Computed values

We ran r2SCAN on Li4PbPtO6 in No. 5 and found that its avg. Bader vol. (Li) is 3.2 Å^3, its avg. Bader vol. (Pb) is 13.7 Å^3, its avg. Bader vol. (Pt) is 12.2 Å^3 and its avg. Bader vol. (O) is 14.0 Å^3. When monoclinic C$_{12}$H$_{12}$N$_{2}$OS in P2$_{1}$, #4 is calculated with r2SCAN+rVV10, the avg. Bader vol. (C) is 9.5 Å^3, the avg. Bader vol. (H) is 6.1 Å^3, the avg. Bader vol. (O) is 13.3 Å^3, the avg. Bader vol. (N) is 14.3 Å^3 and the avg. Bader vol. (S) is 34.1 Å^3. When orthorhombic Sr$_{2}$Si$_{5}$N$_{8}$ in Pmn2$_{1}$, #31 is calculated with r2SCAN, the avg. Bader vol. (Sr) is 17.5 Å^3, the avg. Bader vol. (Si) is 3.2 Å^3 and the avg. Bader vol. (N) is 16.4 Å^3. We ran r2SCAN on Na2LuF6 in P1 and found that its avg. Bader vol. (Na) is 8.1 Å^3, its avg. Bader vol. (Lu) is 10.9 Å^3 and its avg. Bader vol. (F) is 13.3 Å^3. We ran r2SCAN on monoclinic potassium hypophosphite (KH$_{2}$PO$_{2}$) in C2/c, #15 and found that its avg. Bader vol. (K) is 19.8 Å^3, its avg. Bader vol. (H) is 10.6 Å^3, its avg. Bader vol. (P) is 4.9 Å^3 and its avg. Bader vol. (O) is 19.3 Å^3. We ran r2SCAN on Sc4MgRh2Zn in R-3m and found that its avg. Bader vol. (Sc) is 11.7 Å^3, its avg. Bader vol. (Mg) is 7.5 Å^3, its avg. Bader vol. (Rh) is 34.7 Å^3 and its avg. Bader vol. (Zn) is 21.4 Å^3. We ran r2SCAN on La2Ag5Zn3 in Ibam and found that its avg. Bader vol. (La) is 23.5 Å^3, its avg. Bader vol. (Ag) is 22.4 Å^3 and its avg. Bader vol. (Zn) is 16.6 Å^3. We ran r2SCAN+rVV10 on tetragonal Ba$_{2}$RhN in I$\bar{4}$2d, #122 and found that its avg. Bader vol. (Ba) is 37.2 Å^3, its avg. Bader vol. (Rh) is 30.6 Å^3 and its avg. Bader vol. (N) is 13.5 Å^3. When hexagonal V$_{2}$RhC in P6$_{3}$/mmc, #194 is calculated with r2SCAN, the avg. Bader vol. (V) is 8.7 Å^3, the avg. Bader vol. (Rh) is 18.0 Å^3 and the avg. Bader vol. (C) is 10.1 Å^3. We ran r2SCAN on VMoCr14 in No. 65 and found that its avg. Bader vol. (V) is 11.4 Å^3, its avg. Bader vol. (Mo) is 17.3 Å^3 and its avg. Bader vol. (Cr) is 13.0 Å^3. When orthorhombic SrAg$_{3}$Zn$_{2}$ in Cmcm, #63 is calculated with r2SCAN, the avg. Bader vol. (Sr) is 21.2 Å^3, the avg. Bader vol. (Ag) is 23.5 Å^3 and the avg. Bader vol. (Zn) is 17.0 Å^3. We ran r2SCAN on orthorhombic MgPdCuAu in Pmmm, #47 and found that its avg. Bader vol. (Mg) is 5.3 Å^3, its avg. Bader vol. (Pd) is 19.2 Å^3, its avg. Bader vol. (Cu) is 13.2 Å^3 and its avg. Bader vol. (Au) is 21.8 Å^3.